Calculated properties

r²SCAN+rVV10 run on indium(I) selenide (space group Pnnm, No. 58), (010) slab, terminated by a half-occupied layer of In, with Se, In, In, Se, In, In, Se, In, In, Se and 2 In beneath finished: surface energy γ = 0.33 J/m^2
r²SCAN+U run on holmium orthoferrite (HoFeO3), (001) slab, terminated by 2 O, with O beneath finished: surface energy γ = 1.56 J/m^2
r²SCAN+rVV10 run on MnTa2Se6 (space group C2/m, No. 12), (20-1) slab, Se-terminated, with 2 Se beneath finished: surface energy γ = 0.20 J/m^2
r2SCAN meta-GGA run on rhombohedral lanthanum aluminum oxide, (11-20) slab, terminated by 2 O, with O beneath finished: surface energy γ = 1.59 J/m^2
r2SCAN meta-GGA run on Ba4Al5 (space group P6_3/mmc, No. 194), (10-11) slab, Ba-terminated, with Al (out of 3 Al), Ba, Al, Al, Ba, 2 Al (out of 3 Al) and Ba beneath finished: surface energy γ = 0.65 J/m^2
r2SCAN meta-GGA run on V6C5 (space group P3_112, No. 151), (2-1-14) slab, V6C5-terminated, with V6C5 beneath finished: surface energy γ = 2.03 J/m^2
r2SCAN meta-GGA run on CaPd2Si2 (space group I4/mmm), (101) surface, ending in half a plane of Ca over Pd finished: surface energy γ = 1.24 J/m^2
r2SCAN meta-GGA run on Ba2Si5N8 (space group Pmn2_1, No. 31), (100) slab, terminated by a half-occupied layer of Si2N4, with Ba2Si3N4 beneath finished: surface energy γ = 1.78 J/m^2